Simulation summary

1. monoclinic O2Zr (P2_1/c), Ga_Zr–Ga_Zr center, charge -1, spin 1/2, about C1 symmetry, nucleus: O with 1 Ga at 1.91 Å and 2 Zr at 2.10 to 2.13 Å, 2.77 Å from the atom with the most spin: r2SCAN on HSE06 geometries (remark: this charge is never the stable one; in a test radical the isotropic part was over 25% off the all-electron value) ¹⁷O Fermi contact term -3.66 MHz, anisotropic ¹⁷O hyperfine coupling constant b (A∥ = a + 2b) -3.77 MHz
2. alpha-Al2O3 (R-3c), Hf on Al's site next to interstitial H, charge +1, spin 1/2, about C1 symmetry, nucleus: O with 1 H at 1.78 Å and 4 Al at 1.89 to 2.01 Å, 1.78 Å from the atom with the most spin: PBEsol on HSE06 geometries (remark: this charge is never the stable one) ¹⁷O Fermi contact term -46.3 MHz, anisotropic ¹⁷O hyperfine coupling constant b (A∥ = a + 2b) -18.1 MHz, e²qQ/h for ¹⁷O 1.47 MHz, spin density integrated over the atom's Voronoi cell 0.108 electrons
3. HfO2 (Pca21), C on O's site next to Si on Hf's site, charge -1, spin 1/2, on the O site with 4 Hf at a mean 2.18 Å, about C1 symmetry, nucleus: O with 3 Hf at 2.03 to 2.10 Å, 2.48 Å from the atom with the most spin: DFT-HSE06 (remark: this charge is never the stable one; the electron may be partly the host's own) ¹⁷O Fermi contact term -42.5 MHz, anisotropic ¹⁷O hyperfine coupling constant b (A∥ = a + 2b) -10.1 MHz, e²qQ/h for ¹⁷O -0.76 MHz, ηQ 0.65, spin density integrated over the atom's Voronoi cell 0.068 electrons, s-projected spin magnetization within the atom's PAW sphere 0.005 electrons
4. β-Ga2O3 (C2/m), Zn_Ga–Fe_Ga center, charge 0, spin 2, on the Ga site with 4 O at a mean 1.84 Å and the Ga site with 6 O at a mean 2.00 Å, about C1 symmetry, nucleus: O with 2 Ga at 1.85 to 1.86 Å and 1 Fe at 1.92 Å, 1.92 Å from the atom with the most spin: r2SCAN on HSE06 geometries (remark: in a test radical the isotropic part was over 25% off the all-electron value) ¹⁷O Fermi contact term -15.9 MHz, anisotropic ¹⁷O hyperfine coupling constant b (A∥ = a + 2b) 1.78 MHz